First-principles data

[binary-encounter-Bethe (BEB) theory on Hartree-Fock orbitals with an ωB97M-V threshold] gaseous N2, name: nitrogen (remark: not checked against measurements; its ionization threshold is unsure): total electron-impact ionization cross section at 500 eV = 1.45 Å², total electron-impact ionization cross section at 1000 eV = 0.901 Å²
[r2SCAN+rVV10] freestanding ZrO2 membrane with (011) faces and 8 cation layers, derived from the polar oIII polymorph (Pca2_1), polar axis c, with 2 × (OH⁻ added on the positive face and H⁺ added on the negative face) per 38 Å² cell (remark: not checked against measurements): effective coordination number in cation layer 7 (counted from the polarization's positive face) = 6.4, effective coordination number in cation layer 8 (counted from the polarization's positive face) = 4.9
[RPBE on rescaled rev-vdW-DF2 geometries] Cl in place of one Si atom in the top plane of the Si-terminated MnP-type RhSi(011) surface, axes b < a < c, Cl relaxes off the site (remark: the same calculation in rev-vdW-DF2 missed its lab check on pure metals; metastable, as the impurity lies lower away from the site): substitution energy (Cl taken from gaseous HCl minus ½ H2, Si returned to solid Si) = 1.29 eV, segregation energy (from the like site 4.2 Å deep, negative if this site is favored) = -2.68 eV
[DFT (LDA)] perovskite modification of LaLuO3, (001) film at +1% biaxial strain, space group P21/m, pseudocubic axes a ≤ b, single domain at 0 K and fixed strain (remark: not checked against measurements): mean static permittivity = 30.4, static permittivity normal to the film = 25.8, static permittivity along a = 29.4, static permittivity along b = 35.9, static permittivity along c = 25.8
[rev-vdW-DF2//r2SCAN+rVV10] amorphous SiO2 with 4.1 OH per nm², etch step (*O)SiF3 + HCl(g) → *OH + SiClF3(g) (HCl breaking the last Si-O back bond; once the site has reacted with 1 HF), at a site where one Si atom starts bonded to F at 1.56, F at 1.57, F at 1.57, O at 1.59 Å, 1.45 nm² cell (remark: not checked against measurements; one patch of a glass that a learned potential made; one site of one small amorphous model; the surface is metastable, as it has a lower form): adsorption energy before reaction (negative if bound) = -0.32 eV, reaction energy (from the separated reactants to the separated products) = 0.33 eV, reaction energy (from the separated reactants to the separated products, at the best site found) = 0.29 eV, reaction energy (from the separated reactants to the adsorbed products, before desorption) = 0.05 eV, desorption energy of the gaseous product = 0.29 eV
[PBE0-D3(BJ)//ωB97X-D3(BJ)] Mg(OH)2(g) dissociating to Mg(OH)(g) and OH(g) (remark: not checked against measurements): bond dissociation energy at 0 K = 4.41 eV
[HSE06-D3(BJ)//r2SCAN+rVV10] β-ZrF4(100), reaction Zr(NMe2)* + 3 F* → Zr vacancy + ZrF3(NMe2)(g) at a top Zr atom (originally bonded to 6 F), 1.54 nm² cell (remark: not checked against measurements): desorption energy of the etch product = 3.60 eV
[r2SCAN + SOC + Boltzmann transport] half-Heusler BiMgNi (remark: the same calculation in r2SCAN missed its lab check): phonon-limited resistivity at 295 K = 11.8 μΩ cm, phonon-limited resistivity at 373 K = 15.2 μΩ cm, phonon-limited resistivity at 673 K = 28.0 μΩ cm
[RPBE//rev-vdW-DF2] reaction Ru(cymene)(chd)* + O* → Ru(chd)* + cyclo[C(CH(CH3)2)CHCHC(CH3)(O)CHCH]* on Ru(10-15), chd: 1,3-cyclohexadiene, cymene: p-cymene (remark: this method puts whole depositions too far uphill): reaction energy (each species adsorbed separately) = 0.71 eV
[DD-RSH-CAM] rhombohedral moly disulfide, Fe interstitial (Fe_i) (remark: a lower state may be missing; a further charge may be stable; this method missed its lab check): highest stable charge = 2 e, lowest stable charge = 0.00 e
[DD-PBE0] interstitial O in amorphous InGaZnO4, at a site where it rests at charge 0 as a peroxide ion, with O bonded to Ga at 1.85 Å, In at 2.28 Å, In at 2.29 Å, and O bonded to Zn at 1.96 Å, In at 2.22 Å (remark: a learned potential made the glass; not checked against measurements, and a related check on crystals missed; one site in one model): transition level below conduction band (0/-2) = 1.42 eV, transition level above valence band (0/-2) = 2.00 eV
[HSE06 ΔSCF on r2SCAN+rVV10 geometries] Si(100)-(2×1), with one NH2 and one H on each dimer, and every NH2 on the same side of the row, Cl atom (bonded to Si of the surface) of reacted Cl2 (split into Cl (on Si) and Cl (with no bond to the surface)), coverage 0.85 per nm² (remark: other products may be lower): core-level Cl 2p3/2 binding energy (from the vacuum level of the adsorbate-free surface, calibrated to one measured line) = 203.37 eV
[PBE0-D3(BJ)//ωB97X-D3(BJ)] gas-phase dissociative ionization e⁻ + WO2(OEt)2 → WO2(OEt)⁺ + OEt + 2 e⁻ (remark: not checked against measurements; a structure keeps a stray imaginary mode): thermochemical threshold energy at 0 K = 13.08 eV
[PBEsol + transition-state theory with r2SCAN vibrations] zirconium trialuminide (Al3Zr) in No. 221, Al monovacancy (V_Al) (remark: the same calculation in r2SCAN missed its lab check on diffusion in compounds): log10 of the defect's own diffusion coefficient in cm²/s at 300 °C = -10.2
[RPBE + Boltzmann transport] θ-CuGa2 in P4/mmm (remark: the same calculation in r2SCAN missed its lab check): electron mean free path at 295 K, as ρλ over the phonon-limited resistivity (along a) = 10.7 nm, electron mean free path at 295 K, as ρλ over the phonon-limited resistivity (along c) = 10.9 nm, current-weighted electron mean free path at 295 K (along a) = 11.2 nm, current-weighted electron mean free path at 295 K (along c) = 11.1 nm
[HISS] interstitial H near the interface of ZrO2/SiO2 on Si(001), 6.5 Å into the Si from interface 1, the upper (001) face of Si against SiO2, bonded to 2 Si at charge +1, bonded to 1 Si at charge -1 (remark: one site in one model; shallow levels aren't counted; its depth differs with its charge): stable charge with the Fermi level at the VBM of Si = 1 e, stable charge with the Fermi level at the CBM of Si = -1 e